DFT results

- ordered CuIn0.5Al0.5Se0.5S1.5 (space group No. 1), substitutional Zn impurity at the Al site (ZnAl): a hydrogen-like model (on r²SCAN's band mass) (remark: a hydrogen-like estimate) E_A − E_V 0.11 eV, min(E_T − E_V, E_C − E_T) for the deepest defect level 0.11 eV
- BiSb7Te12 (space group No. 12), substitutional P impurity at the Te site (PTe): a hydrogen-like model (on r²SCAN+rVV10's band mass) (remark: a hydrogen-like estimate) E_A − E_V 0.00 eV, min(E_T − E_V, E_C − E_T) for the deepest defect level 0.00 eV
- ordered In0.75Al0.25As (space group No. 215), substitutional Ag impurity at the In site (AgIn): r²SCAN+rVV10, against HSE06's band edges E_A − E_V 0.21 eV, min(E_T − E_V, E_C − E_T) for the deepest defect level 0.30 eV
- Zn3WN4 (space group Pmn21), Cu on Zn's site: r²SCAN, against HSE06's band edges E_A − E_V 1.55 eV, min(E_T − E_V, E_C − E_T) for the deepest defect level 1.55 eV
- Ba2Y2O5 (space group No. 12), Cu at an interstitial site (Cu(i)): r²SCAN, against HSE06's band edges E_A − E_V 3.77 eV, min(E_T − E_V, E_C − E_T) for the deepest defect level 0.91 eV
- HgCd2O3 (space group No. 166), substitutional Cu impurity at the Hg site (CuHg): r²SCAN, against HSE06's band edges E_A − E_V 1.17 eV, min(E_T − E_V, E_C − E_T) for the deepest defect level 0.14 eV
- Ti7Sn3O20 (space group Cmmm), Y on Ti's site: r²SCAN, against HSE06's band edges E_A − E_V 0.20 eV, min(E_T − E_V, E_C − E_T) for the deepest defect level 0.20 eV
- Sc2GeO5 (space group No. 15), substitutional Zn impurity at the Sc site (ZnSc): r²SCAN, against HSE06's band edges E_A − E_V 1.41 eV, min(E_T − E_V, E_C − E_T) for the deepest defect level 1.41 eV
- ZnTe (space group P6422), Au on Zn's site: r²SCAN+rVV10, against HSE06's band edges E_A − E_V 0.09 eV, min(E_T − E_V, E_C − E_T) for the deepest defect level 0.09 eV
- wurtzite-derived orthorhombic zinc tin nitride (space group No. 33), substitutional Ga impurity at the Sn site (GaSn): a hydrogen-like model (on r²SCAN's band mass) (remark: a hydrogen-like estimate) E_A − E_V 0.05 eV, min(E_T − E_V, E_C − E_T) for the deepest defect level 0.05 eV
- ordered Al2CSe0.5S0.5 (space group No. 82), substitutional Zn impurity at the Al site (ZnAl): r²SCAN, against HSE06's band edges E_A − E_V 0.91 eV, min(E_T − E_V, E_C − E_T) for the deepest defect level 0.91 eV
- orthorhombic calcium titanium oxide (space group No. 62), substitutional Y impurity at the Ti site (YTi): r²SCAN, against HSE06's band edges E_A − E_V 0.61 eV, min(E_T − E_V, E_C − E_T) for the deepest defect level 0.61 eV
- MgCdSn2As4 (space group I-4), Ag on Cd's site: r²SCAN+rVV10, against HSE06's band edges E_A − E_V 0.09 eV, min(E_T − E_V, E_C − E_T) for the deepest defect level 0.09 eV
- In2SbAs (space group P-4m2), interstitial F: a hydrogen-like model (on r²SCAN+rVV10's band mass) (remark: a hydrogen-like estimate) E_A − E_V 0.04 eV, min(E_T − E_V, E_C − E_T) for the deepest defect level 0.04 eV
- In2SnTe (space group I-42d), Ni on In's site: r²SCAN+rVV10, against HSE06's band edges E_A − E_V 0.30 eV, min(E_T − E_V, E_C − E_T) for the deepest defect level 0.04 eV
- PbSnTe2 (space group R-3m), interstitial Cl: a hydrogen-like model (on r²SCAN+rVV10's band mass) (remark: a hydrogen-like estimate) E_A − E_V 0.00 eV, min(E_T − E_V, E_C − E_T) for the deepest defect level 0.00 eV